Computed values

amorphous In-Ga oxide (In:Ga = 1:1), O atom (bonded to 1 In and 2 Ga; 2.57 Å from the defect) at interstitial H (charge -1; as a hydroxyl; nearest metals Ga at 2.4 Å, Ga at 2.5 Å, Ga at 2.5 Å, Ga at 2.8 Å and In at 2.9 Å)
functional: r²SCAN
remark: not checked against measurements; a learned potential made the glass; it may ionize in a larger cell; metals trap two of the electrons, and in HSE06 such forms are almost never as stable as charge +1; includes a lasting rearrangement of the glass; without the cell's charged background, about 0.2 eV higher per unit of positive charge; with the core hole its sign may differ
initial-state O 1s binding-energy shift (relative to its element's mean in the defect-free film): -0.27 eV
initial-state O 1s binding-energy shift (relative to the same atom without the defect): -0.44 eV

amorphous phase of In-Ga-Zn-O with 10:1:1 cation stoichiometry, O atom (bonded to 3 In and 1 Zn; 2.79 Å from the defect) at an O vacancy holding one H (charge +1; as H on metal; the missing O was bonded to 3 In and 1 Zn; nearest metals In at 2.1 Å, In at 2.2 Å, Zn at 2.4 Å, In at 2.8 Å and In at 3.4 Å)
functional: r²SCAN
remark: not checked against measurements; a learned potential made the glass; without the cell's charged background, about 0.2 eV higher per unit of positive charge; with the core hole its sign may differ
initial-state O 1s binding-energy shift (relative to its element's mean in the defect-free film): 0.02 eV
initial-state O 1s binding-energy shift (relative to the same atom without the defect): 0.30 eV

amorphous HfO2/amorphous Al2O3 heterostructure, model's only O atom bonded to two Al and two Hf in the amorphous Al2O3 in a stack
functional: PBEsol on HSE06 geometries
remark: atoms' shifts narrowly missed their lab check; one small model of the interface; the band offset between the layers probably has the wrong sign
initial-state O 1s binding-energy shift (relative to the mean line inside the amorphous HfO2): 0.06 eV

InGaZnO4 quenched into the amorphous state at 3 K ps⁻¹, O atom (bonded to 1 In, 1 Ga and 1 Zn; 3.99 Å from the defect) at an O vacancy holding one H (charge -1; as H on metal; the missing O was bonded to 2 In, 1 Ga and 1 Zn; nearest metals In at 1.3 Å, In at 2.1 Å, Ga at 2.3 Å, Zn at 2.7 Å and Ga at 3.4 Å)
functional: r²SCAN
remark: not checked against measurements; a learned potential made the glass; metals trap two of the electrons, and in HSE06 such forms are almost never as stable as charge +1; without the cell's charged background, about 0.2 eV higher per unit of positive charge; with the core hole its sign may differ
initial-state O 1s binding-energy shift (relative to its element's mean in the defect-free film): 0.07 eV
initial-state O 1s binding-energy shift (relative to the same atom without the defect): 0.07 eV

a-InGaO (In:Ga = 1:5), O atom (bonded to 1 In and 2 Ga; 3.55 Å from the defect) at interstitial H (charge -1; as H on metal; nearest metals Ga at 1.7 Å, In at 2.3 Å, Ga at 2.5 Å, In at 2.8 Å and In at 3.1 Å)
functional: r²SCAN
remark: not checked against measurements; a learned potential made the glass; usually not the lowest form at this charge; without the cell's charged background, about 0.2 eV higher per unit of positive charge; with the core hole its sign may differ
initial-state O 1s binding-energy shift (relative to its element's mean in the defect-free film): -0.38 eV
initial-state O 1s binding-energy shift (relative to the same atom without the defect): -0.31 eV

amorphous In-Zn oxide (In:Zn = 1:1), O atom (bonded to 2 In and 2 Zn; 3.18 Å from the defect) at interstitial H (charge +1; as a hydroxyl; nearest metals Zn at 2.3 Å, Zn at 2.5 Å, In at 2.6 Å, Zn at 2.9 Å and In at 2.9 Å)
functional: r²SCAN
remark: not checked against measurements; a learned potential made the glass; without the cell's charged background, about 0.2 eV higher per unit of positive charge; with the core hole its sign may differ
initial-state O 1s binding-energy shift (relative to its element's mean in the defect-free film): 0.19 eV
initial-state O 1s binding-energy shift (relative to the same atom without the defect): 0.03 eV

amorphous phase of In-Ga-Zn-O with 4:2:3 cation stoichiometry, O atom (bonded to 1 In and 3 Zn; 3.61 Å from the defect) at an O vacancy (charge 0; the missing O was bonded to 1 In, 1 Ga and 1 Zn; nearest metals Ga at 1.6 Å, Zn at 1.7 Å, In at 2.3 Å, In at 3.0 Å and Zn at 3.1 Å)
functional: r²SCAN
remark: not checked against measurements; a learned potential made the glass; with the core hole its sign may differ
initial-state O 1s binding-energy shift (relative to its element's mean in the defect-free film): -0.12 eV
initial-state O 1s binding-energy shift (relative to the same atom without the defect): -0.11 eV

amorphous phase of In-Ga-Zn-O with 1:3:6 cation stoichiometry, O atom (bonded to 1 In, 1 Ga and 2 Zn; 3.55 Å from the defect) at interstitial H (charge +1; as a hydroxyl; nearest metals Ga at 2.4 Å, In at 2.6 Å, In at 2.6 Å, Zn at 2.7 Å and Zn at 2.9 Å)
functional: r²SCAN
remark: not checked against measurements; a learned potential made the glass; without the cell's charged background, about 0.2 eV higher per unit of positive charge; with the core hole its sign may differ
initial-state O 1s binding-energy shift (relative to its element's mean in the defect-free film): 0.74 eV
initial-state O 1s binding-energy shift (relative to the same atom without the defect): 0.38 eV

amorphous phase of In-Ga-Zn-O with 1:1:2 cation stoichiometry, O atom (bonded to 1 Ga and 3 Zn; 2.60 Å from the defect) at interstitial H (charge +1; as a hydroxyl; nearest metals Ga at 2.3 Å, Zn at 2.4 Å, Zn at 2.5 Å, Zn at 2.6 Å and In at 3.1 Å)
functional: r²SCAN
remark: not checked against measurements; a learned potential made the glass; without the cell's charged background, about 0.2 eV higher per unit of positive charge; with the core hole its sign may differ
initial-state O 1s binding-energy shift (relative to its element's mean in the defect-free film): 0.13 eV
initial-state O 1s binding-energy shift (relative to the same atom without the defect): 0.21 eV

a-InZnO (In:Zn = 1:3), O atom (bonded to 2 In and 1 Zn; to 3 In and 1 Zn without the defect; 1.55 Å from the defect) at interstitial H (charge +1; as a hydroxyl; nearest metals Zn at 2.4 Å, Zn at 2.5 Å, Zn at 2.5 Å, Zn at 2.5 Å and In at 2.6 Å)
functional: r²SCAN
remark: not checked against measurements; a learned potential made the glass; without the cell's charged background, about 0.2 eV higher per unit of positive charge; with the core hole its sign may differ
initial-state O 1s binding-energy shift (relative to its element's mean in the defect-free film): 0.01 eV
initial-state O 1s binding-energy shift (relative to the same atom without the defect): 0.14 eV

Ga2O3 in the amorphous phase, O atom (neighbours Ga at 1.85 Å (which has 5 O), Ga at 1.88 Å (4 O), Ga at 1.90 Å (4 O); 2.42 Å from the defect) at an O vacancy holding one H (charge -1; as H on metal; the missing O was bonded to 4 Ga; nearest metals Ga at 1.9 Å, Ga at 2.1 Å, Ga at 2.2 Å, Ga at 2.3 Å and Ga at 3.2 Å)
functional: r²SCAN
remark: not checked against measurements; a learned potential made the glass; metals trap two of the electrons, and in HSE06 such forms are almost never as stable as charge +1; without the cell's charged background, about 0.2 eV higher per unit of positive charge; with the core hole its sign may differ
initial-state O 1s binding-energy shift (relative to its element's mean in the defect-free film): 0.47 eV
initial-state O 1s binding-energy shift (relative to the same atom without the defect): 0.67 eV

a-InZnO (In:Zn = 2:1), O atom (bonded to 3 In; 3.35 Å from the defect) at an O vacancy (charge +2; the missing O was bonded to 3 In and 1 Zn; nearest metals In at 2.1 Å, In at 2.2 Å, Zn at 2.3 Å, In at 2.7 Å and Zn at 3.2 Å)
functional: r²SCAN
remark: not checked against measurements; a learned potential made the glass; includes a lasting rearrangement of the glass; without the cell's charged background, about 0.2 eV higher per unit of positive charge; with the core hole its sign may differ
initial-state O 1s binding-energy shift (relative to its element's mean in the defect-free film): -0.17 eV
initial-state O 1s binding-energy shift (relative to the same atom without the defect): 0.07 eV